Calculated properties

crystal & symmetry & system & method & remark & result \\
\hline
gaseous PO⁺ & - & singlet, cation of: phosphorus monoxide & ωB97X-D3(BJ) & - & d(P–O) 1.418 angstrom \\
H-passivated Si$_{0.5}$Ge$_{0.5}$(001)-2×1, except at the reaction site, pseudomorphic to Si with −2.0% in-plane strain & - & reaction Si2H6(g) → SiH3* + SiH3* (dissociative adsorption) at the two atoms of one dimer (bare Ge and bare Ge), 2.36 nm² supercell & transition-state theory on r2SCAN+rVV10 & this method missed its lab check on barriers; one random arrangement of the alloy & log₁₀ of the rate of crossing the barrier from the gas, per free site, in s⁻¹, at p = 1 Torr and T = 400 °C 0.9; log₁₀ of the rate of crossing the barrier from the gas, per free site, in s⁻¹, at p = 1 Torr and T = 600 °C 1.0; log₁₀ of the rate of crossing the barrier from the gas, per free site, in s⁻¹, at p = 1 Torr and T = 800 °C 1.2; log₁₀ of the rate of crossing the barrier from the gas, per free site, in s⁻¹, at p = 1 Torr and T = 1000 °C 1.3; log10 of the surface reaction rate constant in s⁻¹, starting from the adsorbed state, at 400 °C 8.4; log10 of the surface reaction rate constant in s⁻¹, starting from the adsorbed state, at 600 °C 9.2 \\
tetragonal Sr$_2$Pb$_3$ & P4/mbm, tetragonal & r2SCAN-optimized geometry & r2SCAN + Boltzmann transport with a constant mean free path & not checked against measurements & orbital MR (B ⊥ I, Bλ = 100 T nm, three-axis average) 2.5 %; orbital MR (B ⊥ I, Bλ = 1000 T nm, three-axis average) 43 %; longitudinal orbital MR ratio [ρ(B) − ρ(0)]/ρ(0) at Bℓ = 100 T nm, three-axis mean 1.1 %; longitudinal orbital MR ratio [ρ(B) − ρ(0)]/ρ(0) at Bℓ = 1000 T nm, three-axis mean 16 % \\
an isolated pair of neutral Nb and Ta atoms & - & lowest electronic state found, spin-unrestricted & scalar-relativistic r2SCAN & - & N$_α$ − N$_β$ at R = 1.4 Å 0.00; N$_α$ − N$_β$ at R = 1.5 Å 0.00; N$_α$ − N$_β$ at R = 1.6 Å 2; N$_α$ − N$_β$ at R = 1.8 Å 2 \\
Al$_2$O$_3$/SiO$_2$ bilayer on (001) silicon & - & Si atom (bonded to 4 O at 1.56 to 1.72 Å; 1.5 Å into the amorphous SiO2 from the SiO2/Al2O3 interface nearest the channel's lower face) in a stack & r2SCAN ΔSCF on HSE06 geometries & atoms' shifts narrowly missed their lab check; one small model of the interface; the frozen core made Si's shifts 12% too large in test molecules; includes this model's interface dipole & ΔE$_B$(Si 2p) referenced to the average line position inside the silicon 3.82 eV \\
low-density a-InGaZnO$_4$ (ρ = 5.53 g/cm³) & - & Ga atom (bonded to 4 O; 2.93 Å from the defect) at interstitial H (charge -1; as a hydroxyl; nearest metals Zn at 2.3 Å, In at 2.6 Å, Zn at 2.9 Å, In at 2.9 Å and Ga at 2.9 Å) & LAK on r2SCAN geometries & such values missed their lab check; a learned potential made the glass; metals trap two of the electrons, and in HSE06 such forms are almost never as stable as charge +1 & ⁷¹Ga QCC (C_Q) -14.2 MHz \\
Ge (germanium) & - & cobalt substitutional, chemical potentials referenced to the elemental phases & HSE06 & an unsure finite-size correction; a hybrid suits this metal reservoir poorly; not checked against measurements & formation energy (E$_F$ = E$_g$/2) 1.22 eV; favored charge state for the Fermi level at the gap center -1 e; E$_{form}$ at the VBM (q = 0) 1.51 eV; E$_{form}$ at the VBM (q = -1) 1.60 eV; E$_{form}$ at the VBM (q = -2) 2.29 eV \\
fcc Rh Σ27 (1 -4 1)/(-11 -4 5) asymmetric grain boundary (θ = 35.4°) with interstitial O & - & site no. 132 of 146 in order of increasing energy from a machine-learning potential, 1.09 solutes per nm² & PBEsol & not checked against measurements & solute segregation energy with respect to the most stable solute site in bulk Rh (negative for attraction) -0.20 eV \\
Mn hopping along the Cu/TiN coincidence interface (Cu(111) ∥ TiN(111), Ti-terminated) & - & 4:3 surface unit cells, twist angle 30°, in-plane strain in TiN of -2.4% and -2.4% & r2SCAN & this method missed its lab check; an idealized interface; may depend on the cell's width & excess energy of interstitial or interstitialcy Mn over the most favorable Mn state there 0.88 eV \\
a-Si$_3$N$_4$ with 4.3 NH$_2$/nm² and 4.3 NH/nm² & - & reaction N-H* + SiCl4 → N-SiCl3* + HCl, surface cell area 1.16 nm² & ωB97M-V//r2SCAN+rVV10 & not checked against measurements; its edge-sharing tetrahedra may be unusually reactive; one patch of a glass that a learned potential made; the slab has a lower form & overall energy change of reaction from isolated reactants to isolated products -0.64 eV \\
gas-phase reaction [Y(vinyl)3]2 → 2 Y(vinyl)3 & - & - & a collision-limit estimate on PBE0-D3(BJ) & not checked against measurements & upper-limit estimate of log10(k$_∞$ / s⁻¹) at T = 200 °C -1.9; upper-limit estimate of log10(k$_∞$ / s⁻¹) at T = 300 °C 1.9; upper-limit estimate of log10(k$_∞$ / s⁻¹) at T = 400 °C 4.5 \\
gas-phase dissociative electron attachment e⁻ + TaMeCl → TaMe + Cl⁻ & - & - & CCSD(T)//ωB97X-D3(BJ) & not checked against measurements; a ground state's spin is unsure & minimum energy thermochemically required for the reaction at 0 K 1.19 eV \\
monoclinic zirconia & P2$_1$/c, monoclinic & substitutional molybdenum impurity at the zirconium site, net spin moment: 0 μB for charge +2, 1 μB for charge +1 & DD-r2SCAN & such barriers missed their lab check, and real ones can be far lower & classical thermal barrier for electron capture from the 1D configuration-coordinate model, starting charge state +2 1.70 eV; electron capture barrier from Marcus theory (initial charge state +2) 1.87 eV \\
gaseous ZrF2(NMe2)2 & - & name: bis(dimethylamido)difluorozirconium & ωB97M-V//ωB97X-D3(BJ) & not checked against measurements & vertical ionization potential 8.39 eV; adiabatic ionization energy 7.65 eV \\
dissociative ionization channel e⁻ + FeI$_2$(CO)$_3$ → FeI$_2$(CO)$_2$⁺ + CO + 2e⁻ (gas phase, rearranged cation) & - & - & B2GP-PLYP-D3(BJ)//ωB97X-D3(BJ) & not checked against measurements; a ground state's spin is unsure & minimum energy thermochemically required for the reaction at 0 K 8.98 eV \\
the gas-phase dissociative ionization e⁻ + ZnH(vinyl) → ZnH + C2H3⁺ + 2 e⁻ & - & - & PBE0-D3(BJ)//ωB97X-D3(BJ) & not checked against measurements & minimum energy thermochemically required for the reaction at 0 K 12.01 eV \\
reaction H$_2$O$_2$⁺(g) → HO$_2$(g) + H⁺(g) & - & parent molecule: hydrogen peroxide & ωB97M-V//ωB97X-D3(BJ) & not checked against measurements & energy change on dissociation at 0 K 6.58 eV \\
orthorhombic ZrRhP & Pnma, orthorhombic & crystal structure from r2SCAN, cell edges b, a, c in order of increasing length & PBEsol & - & ballistic conductance per unit area across the (001) plane 0.0602 ×10¹⁵ S/m²; ballistic conductance per unit area across the (100) plane 0.0563 ×10¹⁵ S/m²; ballistic conductance per unit area across the (010) plane 0.0577 ×10¹⁵ S/m²; ballistic conductance per unit area across the (110) plane 0.0569 ×10¹⁵ S/m²; ballistic conductance per unit area across the (101) plane 0.0570 ×10¹⁵ S/m²; ballistic conductance per unit area across the (011) plane 0.0581 ×10¹⁵ S/m² \\
hydroxylated rutile SnO2(110), with 4.7 terminal OH and 4.7 bridging OH per nm² & - & reaction O-H* + SiMe3(NMe2) → O-SiMe3* + HNMe2 (SiMe3(NMe2) = (dimethylamino)trimethylsilane), 1.29 nm² cell & HSE06-D3(BJ)//r2SCAN+rVV10 & r2SCAN+rVV10 missed its lab check on barriers; a lower path may exist; a lower, reacted state exists; sensitive to the slab's thickness & reaction barrier from the adsorbed state 0.73 eV \\
pristine W(110) & - & reaction SiMe3(NEt2) → SiMe3* + NEt2* (SiMe3(NEt2) = (diethylamino)trimethylsilane), surface cell area 1.13 nm² & optB88-vdW//r2SCAN+rVV10 & r2SCAN+rVV10 missed its lab check on barriers & reaction barrier from the adsorbed state 0.96 eV; E$_{TS}$ − E(separated reactants) 0.01 eV \\
interstitial-type H defect near the boundary of non-crystalline HfO$_2$ on non-crystalline InGaZn$_4$O$_7$ & - & within amorphous HfO$_2$, 5.8 Å off interface 2, attached to 1 O in charge state q = +1, to 2 Hf in charge state q = -1 & HSE06 & one site in one model; one charge is only metastable; its depth differs with its charge; this method missed its lab check; includes rebonding & vertical defect level above the valence band edge of amorphous InGaZn$_4$O$_7$, charge state 0 to +1 0.30 eV; structural relaxation energy after vertical charging, q = 0 to q = +1 5.69 eV; mass-weighted atomic displacement on charge capture or emission, ΔQ (+1/0) 20.7 amu^½ Å \\
CuAu-I ordered InGaAs2 & P-4m2 & vacancy of As next to interstitial H, In and Ga in alternate (001) planes (the real alloy is mostly random), charge 0, Cs symmetry, local vibrational mode: the highest of 3, mainly a stretch of Ga-H & r2SCAN & the structure may be metastable in r2SCAN & harmonic frequency ω 1880 cm-1; ω$_{harm}$ (64-site cell, 1 k-point) 1824 cm-1; ω$_{harm}$ (defect H → D) 1338 cm-1 \\
polar orthorhombic (Pca21) ZrO2 with Al on 6.25% of the cation sites and Ta on 6.25% of the cation sites & - & (001) film at -2% biaxial strain, one quasi-random Zr28Al2Ta2O64 cell, single domain, axis 1 the long one and 3 along the polarization as counted from fluorite & LDA & not checked against measurements & C11 441 GPa; C22 393 GPa; C33 412 GPa; C23 153 GPa; C13 142 GPa; C12 199 GPa \\
MnP-type PtSi(010) under a thin melt-quenched TiN layer & - & layer of 43 atoms per nm², mean of 2 samples, 134 Å² surface cell & PBEsol + SOC + Boltzmann transport & the same calculation in r2SCAN missed its lab check on pure metals; a learned potential made the layer; so thin a layer can crystallize, which makes the result depend on the cell & diffuse scattering fraction 1 - p (0 for specular scattering) 0.771; resistivity increase due to surface scattering times film thickness, per surface, for thick films, averaged over the direction of current flow 21.39 μΩ cm nm; one surface's contribution to (ρ − ρ$_0$)d in a thick film with current along [100] 20.18 μΩ cm nm; one surface's contribution to (ρ − ρ$_0$)d in a thick film with current along [001] 22.59 μΩ cm nm \\